The (010) surface of AgTlTe [Pnma] (9.7 Å film) was studied in LDA, where its computed smallest direct gap equals 0.933 eV.

B12P6As3Bi2Sb [Pm] was studied in PET-OMAD-S (machine-learned potential), where its bulk modulus equals 136 GPa.

Within PBEsol, CoPdNiSi6(100) [No. 44] (slab thickness = 3.8 Å) is found to have a surface energy of 1.47 J/m².

The O_F defect (1-fold site) in thallium tetrafluoroaluminate (TlAlF4) [No. 123] (with 12.5% oxygen) was studied in PBE, where its computed widest gap near the Fermi level equals 2.765 eV and its computed gap between filled and empty levels equals 0.000 eV.

Within r2SCAN, the neutral V_In defect (site 2 of 4) in ordered In0.5Ga0.375Al0.125N [No. 156] (48-atom supercell) is found to have a net spin moment of the cell of 3 μB and a largest spin moment on one atom of 0.619 μB.

Within HSE06, NaLiCu2TiSe4 [P-42m] is found to have a computed band gap of 2.29 eV.

TaNbWC3(110) [No. 107] (slab thickness = 6.6 Å) was studied in LDA, where its surface energy equals 1.82 J/m².

Within PET-OMAD-S (machine-learned potential), ordered Mo0.75W0.25Si2(010) [No. 71] (slab thickness = 11.8 Å) is found to have a surface energy of 2.42 J/m².

Within LDA, a two-dimensional crystal of Bi2Sb4Te9 [No. 12] (1 ML) is found to have an electron affinity of 4.29 eV.

ordered LiTa0.5Nb0.5O3 [No. 146] was studied in r2SCAN0, where its computed band gap equals 6.10 eV.

Within PBE, Fe substituting for Co in YCo2B2 [I4/mmm] (1 in 10) is found to have a density of states within about 0.4 eV of the Fermi level of 0.403 states/eV per atom.

Within PBEsol, PdNiBi2 [No. 164] is found to have a bulk modulus of 106 GPa.

Within r2SCAN, Ca3Cu2O4Cl2(101) [No. 139] (slab thickness = 3.8 Å) (remark: doubtful: it includes the strain energy of another functional's geometry) is found to have a surface energy of 0.91 J/m².

Within PBEsol, GeSi2N4 [No. 6] is found to have a lattice constant a of 7.741 Å, a lattice constant b of 2.967 Å and a lattice constant c of 7.770 Å.

The O_N defect (site 1 of 4) in Sc5InN6 [No. 10] (1 in every 12 substituted) was studied in PBE, where its lattice constant a equals 5.550 Å, its lattice constant b equals 3.218 Å, its lattice constant c equals 7.871 Å, its mean distance from the doped site to its 6 nearest neighbours equals 2.324 Å and its change in volume per atom equals -0.241 %.

Within SevenNet-0 (machine-learned potential), delafossite CuYO2(11-20) [No. 166] (slab thickness = 5.3 Å) is found to have a surface energy of 0.95 J/m².

ordered Hf0.75Zr0.25AlN2 [No. 164] was studied in PBE, where its formation energy equals -1.16 eV per atom.

A (111) surface slab of MnPt3 (t ≈ 9 Å, outermost Mn atoms replaced with Nb) was studied in PBEsol (remark: doubtful), where its density of states within about 0.2 eV of the Fermi level equals 0.800 states/eV per atom.

The As_Si defect in Zr3Cu4Si2 [No. 189] (with 16.7% arsenic) was studied in PBE, where its lattice constant a equals 6.395 Å, its lattice constant c equals 3.999 Å, its mean distance from the doped site to its 3 nearest neighbours equals 2.531 Å and its change in volume per atom equals 0.399 %.

Within PW91, ordered Hf0.25Zr0.25Ti0.5O2 [No. 3] (remark: doubtful: it includes the strain energy of another functional's geometry) is found to have an energy of mixing from ZrTiO4 and HfTiO4 in the Pnc2 structure of 0.406 meV/atom.

wurtzite cadmium telluride(10-10) [No. 186] (slab thickness = 16.2 Å) was studied in PBEsol+D3(BJ), where its ionization potential equals 5.34 eV. In the lab, CdTe (F-43m) shows an ionisation energy of 5.9 eV (photoemission threshold).

Within PW91, NbNiAl2 [I-4m2] is found to have a density of states within about 0.4 eV of the Fermi level of 0.811 states/eV per atom.

A (001) surface slab of gallium(III) nitride (GaN) (t ≈ 8 Å, outermost Ga atoms replaced with Ti) was studied in PW91, where its work function equals 2.18 eV.

Within LDA, ordered Cd0.5Hg0.5S0.5Se0.5(11-20) [No. 160] (slab thickness = 6.3 Å) is found to have a mean distance to the nearest neighbour of 2.493 Å, a distance between the film's outermost nuclei of 4.696 Å and a shortest distance between two atoms of 2.431 Å.